regular Ga-O bond near the interface of amorphous SiO2 on β-Ga2O3(-201), 0.0 Å into the β-Ga2O3 from interface 1, total charge 0, reaction: Ga-O + HF → Ga-F + H-O by DFT-r2SCAN (remark: one path at one site in one model; a route with other bond changes is lower; may include a change elsewhere in the stack; only H's modes are counted, with one too many at the saddle; not checked against measurements) → ZPE(TS) − ZPE(initial state), H isotope -0.068 eV, ZPE correction to the forward barrier (D) -0.048 eV, zero-point energy correction to the reverse barrier for hydrogen -0.083 eV, change in reverse barrier height due to zero-point energy, D case -0.059 eV, zero-point energy contribution to ΔE of reaction, with hydrogen 0.014 eV, zero-point energy correction to the reaction energy, with deuterium 0.010 eV
Si vacancy with added H near the interface of pseudomorphic Si0.75Ge0.25 on Si(001), 3.4 Å deep in Si, measured from interface 1 by TASK (remark: one site in one model; the same calculation in HSE06 missed its lab check) → ε(0/-1) − E_VBM, Si0.75Ge0.25 0.39 eV
β-Ga2O3 (space group C2/m), Zn on Ga's site next to Zr on Ga's site, charge +1, spin 1/2, on the Ga site with 4 O at a mean 1.84 Å and the Ga site with 6 O at a mean 2.00 Å, about C1 symmetry, nucleus: Ga with 4 O at 1.83 to 1.87 Å, 3.19 Å from the atom with the most spin by PBEsol on HSE06 geometries → e²qQ/h for ⁶⁹Ga 18.7 MHz, Voronoi spin population of the atom -0.002 electrons
reaction WBr5(g) + 2 SiH3N(CH3)2(g) → WSi2(s) + 2 HN(CH3)2(g) + 5/2 Br2(g) + 2 H2(g) by CCSD(T) with measured sublimation enthalpies and rev-vdW-DF2's formation energy of the solid → change in enthalpy on reaction, ΔH, at 298 K 2.23 eV
amorphous mixed oxide of indium, gallium and zinc in the atomic proportions 1:4:1, Ga atom (bonded to 5 O at 1.87 to 2.09 Å), pristine, quenched model 5 by DFT-r2SCAN (remark: such values missed their lab check; a learned potential made the glass) → NQCC C_Q for Ga-71 -25.0 MHz, EFG asymmetry parameter η 0.30
amorphous HfO2 with a surface fluorine density of 6.7 nm⁻², Cl atom (bonded to 2 Hf of the surface) of reacted Si2Cl6 (split into Cl5FSi2 (with F from the slab, on Hf) and Cl (on Hf)), adsorbed at an areal density of 0.84/nm² by PBEsol ΔSCF on r²SCAN+rVV10 geometries (remark: its lab check passed, but had no case like this; one small patch, and a learned potential made the glass; the surface is metastable, as it has a lower form; other products may be lower) → E_B(Cl 2p3/2) (adsorbate-free surface E_vac = 0, calibrated to one experimental line) 204.56 eV
BN (space group F-43m), Si at the B position (Si_B), charge 0, spin 1/2, about C3v symmetry, nucleus: N with 4 B at 1.57 Å, 2.99 Å from the atom with the most spin, mean of 3 alike by PBEsol on HSE06 geometries (remark: this charge is never the stable one; the cell is far too small for this state) → isotropic part of the nitrogen-14 hyperfine tensor 17.5 MHz, nitrogen-14 anisotropic hyperfine parameter (A∥ − a)/2 0.02 MHz, ¹⁴N quadrupole coupling constant e²qQ/h 0.22 MHz, Voronoi spin population of the atom 0.005 electrons
bare (110)-oriented InP substrate, etch step *In + *PH2 + HF(g) → *In-F + PH3(g) (HF turning PH2 into PH3; once the site has reacted with 2 HF), 1.47 nm² surface cell by RPBE//r²SCAN+rVV10 (remark: not checked against measurements; a higher saddle may lie on the way; the saddle covers only a later part of the step; the saddle covers only part of the step) → backward activation energy E_a,b (adsorbed products as reference) 0.56 eV
Ru(0001), with a quarter layer of O in hcp hollows (2×2), O atom (bonded to C and Hf, and to Ru of the surface) of intact adsorbed Hf(MeCp)2Me(OMe), coverage 0.57 per nm² by r²SCAN+rVV10 (remark: at best metastable, as a reacted form is lower) → bond length d(O-C) 1.41 angstrom, bond length d(O-Hf) 2.24 angstrom, O(adsorbate)-Ru(surface) bond distance 2.21 angstrom, height above the topmost non-hydrogen atom of the adsorbate-free surface 1.3 angstrom
melt-quenched amorphous InGaZnO4 (quench rate 3 K/ps), O atom (neighbours Zn at 2.02 Å (which has 4 O), In at 2.07 Å (6 O), Zn at 2.10 Å (5 O), In at 2.12 Å (5 O)), pristine structure from quench run 6, 1 eV line broadening, absolute energy scale set by the measured peak of ZnO by r²SCAN with half a core hole (remark: such values missed their lab check; a learned potential made the glass) → E_onset (O K-edge, σ = 0.25 Mb) 531.31 eV, O K-edge XAS centroid (528–548 eV) 539.17 eV, photon energy of the 1st of 4 absorption maxima at the oxygen K edge 534.0 eV, energy of the 2nd of 4 peaks in the O K-edge XANES 536.0 eV, position of the 3rd of 4 oxygen K-edge X-ray absorption peaks 541.8 eV, O K-edge XANES peak energy (peak 4 of 4) 543.9 eV
amorphous In-Ga-O with In:Ga = 1:2, O atom (neighbours Ga at 1.78 Å (which has 4 O), Ga at 1.79 Å (4 O); 3.12 Å from the defect) at an O vacancy (charge +2; the missing O was bonded to 2 In and 1 Ga; nearest metals In at 2.2 Å, In at 2.3 Å, Ga at 2.8 Å, Ga at 3.3 Å and Ga at 3.5 Å), 1 eV smearing, energy calibration from the experimental ZnO peak position by r²SCAN with half a core hole (remark: such values missed their lab check; a learned potential made the glass; includes a lasting rearrangement of the glass) → E_onset (O K-edge, σ = 0.25 Mb) 532.22 eV, O K-edge XAS centroid (528–548 eV) 538.86 eV, photon energy of the 1st of 3 absorption maxima at the oxygen K edge 534.6 eV, energy of the 2nd of 3 peaks in the O K-edge XANES 537.3 eV, position of the 3rd of 3 oxygen K-edge X-ray absorption peaks 546.5 eV
Hf(CH3)4···Al(CH3O)(CH3)2 product complex formed by gas-phase ligand exchange between Hf(CH3O)(CH3)3 and Al(CH3)3, S = 0 by ωB97M-V//ωB97X-D3(BJ) (remark: not checked against measurements) → enthalpy relative to the separated reactants at 298 K -103.0 kJ/mol
wurtzite GaN with Li on 4.17% of the cation sites and Hf on 8.33% of the cation sites, stress-free, one quasi-random Ga42Hf4Li2N48 cell, uniform polarization reversal through the layered hexagonal structure by DFT-PBEsol (remark: the same calculation in r2SCAN+rVV10 missed its lab check; real films switch at far lower fields) → E_c (intrinsic, max. path slope, forward) 30.6 MV/cm, theoretical intrinsic coercivity from the steepest slope of the polarization-reversal path, backward 29.2 MV/cm
OH,H-co-terminated Si(100)-(2×1), one OH and one H per dimer, with same-side placement of every OH in the row, etch step (*Si)2(*SiH)Si(OH) + HF(g) + HF(g) → (*Si)2(*SiH)SiF + HF(g) + H2O(g) (HF replacing OH, with a second HF as the proton's relay), 1.18 nm² surface cell by HSE06-D3(BJ)//r²SCAN+rVV10 (remark: r2SCAN+rVV10 missed its lab check on barriers; a barrierless path may exist; a higher saddle may lie on the way; the saddle covers only a later part of the step; the surface is metastable, as it has a lower form) → intrinsic barrier from the adsorbed state 0.84 eV, overall energy barrier, desorption included (largest energy rise from any state to any later state) 1.07 eV
Ta(110) with a terrace F coverage of 3.3 nm⁻², etch step *TaO + *F → TaOF(g) (the Ta is an adatom, and takes F from the terrace), 1.23 nm² surface cell by r²SCAN+rVV10 (remark: not checked against measurements) → ΔE_r for forming the separated products 5.55 eV, ΔE to the adsorbed final state, prior to desorption -0.23 eV, product desorption energy 5.78 eV, ΔE_r to the lowest-energy adsorbed product found -0.54 eV, negative of the adsorption energy of the gaseous product in its most stable adsorbed form found 6.09 eV
amorphous In-Ga-Zn oxide (In:Ga:Zn = 2:1:3), O atom (neighbours Zn at 1.94 Å (which has 4 O), Ga at 2.01 Å (5 O), Zn at 2.12 Å (4 O), In at 2.33 Å (6 O); 3.14 Å from the defect) at an O vacancy (charge +2; the missing O was bonded to 2 Ga and 2 Zn; nearest metals Ga at 1.9 Å, Zn at 2.4 Å, Ga at 2.4 Å, Zn at 2.5 Å and Zn at 3.6 Å) by HSE06 on r²SCAN geometries (remark: such values missed their lab check; a learned potential made the glass; includes a lasting rearrangement of the glass) → ¹⁷O C_Q -3.58 MHz, EFG asymmetry parameter η 0.62
rutile GeO2 (P42/mnm) doped with H on 1.04% of the O sites (7.5×10²⁰ cm⁻³), periodic charge-neutral doping, pristine r2SCAN lattice constants, SOC not included by TASK on r²SCAN geometries (remark: the same calculation in HSE06 missed its lab check; the mass is rough, as the band is strongly mixed) → optical effective mass of the conduction electrons 0.712 m_e, bare plasma frequency ω_p 1.20 eV
C (space group Fd-3m), Li on C's site, charge +1, spin 1, about C3v symmetry, nucleus: C with 4 C at 1.47 to 1.55 Å, 1.47 Å from the atom with the most spin, mean of 6 alike by DD-PBE0 on HSE06 geometries (remark: may be spin-contaminated) → isotropic ¹³C hyperfine coupling constant -8.03 MHz, dipolar ¹³C hyperfine coupling constant T (A∥ = a_iso + 2T) 1.27 MHz, Voronoi spin population of the atom 0.008 electrons
rutile-phase GeO2 (space group P42/mnm) with 4.17% of the Ge atoms replaced by Nb (1.5×10²¹ cm⁻³), periodic charge-neutral doping, pristine r2SCAN lattice constants, SOC not included by DFT-r2SCAN (remark: not checked against measurements) → theoretical undoped host band gap 2.453 eV
(111) surface of β-PbF2, reaction Pb* + F* + SiI4(g) → PbI* + SiFI3(g) at a top Pb atom (originally bonded to 7 F), 1.35 nm² surface cell by HSE06-D3(BJ)//r²SCAN+rVV10 (remark: not checked against measurements; may include a rearrangement of the surface) → reaction energy for uptake of the ligand -1.07 eV
thermal ALD growth of molybdenum on the Mo(111) surface from sequential pulses of Mo((CH3)3CN)2(N(CH3)2)2 and then H2O, doses: 10 Pa for 2 s then 100 Pa for 10 s, with 5 s purges by a mean-field microkinetic model on r²SCAN+rVV10//rev-vdW-DF2 (worse than guessing on published processes) (remark: this model missed its lab check; the model has no sink for the precursor's carbon, so any that stays limits growth; saturation is unsure, as dense layers rebuild the surface; self-limited growth) → net Mo deposition per ALD cycle at 400 °C 4.5 atoms/nm²
reaction Al(EtCp)I* → Al(EtCp)* + I* on Al-terminated NiAl(100) by rev-vdW-DF2 (remark: this method missed its lab check; an adsorbate's ring lies on the surface, and has nearly left its metal; close to its periodic image, so may depend on the cell's size) → barrier height from the adsorbed reactant to the transition state 0.15 eV
bare Au(111), ordered monolayer of the alcohol C10H5F17O (R-OH → RO* + ½ H2, R = 1H,1H,2H,2H-perfluorodecyl), 2.29 molecules per nm², 1 per cell by optB88-vdW on rev-vdW-DF2 geometries (remark: not checked against measurements; noisy by about 0.05 eV; without the herringbone reconstruction) → φ (uncoated substrate) 5.50 eV
bare (110) face of GaAs, surface As atom (bonded to 3 Ga, and to B of the adsorbate; 0.3 Å below the adsorbate-free surface's top heavy atom) beside intact adsorbed BCl3, adsorbed at an areal density of 0.74/nm² by r²SCAN on r²SCAN+rVV10 geometries → net Bader charge of the arsenic atom in the ground state -0.58 e, q_Bader(As) with the core hole (hole charge included) -0.73 e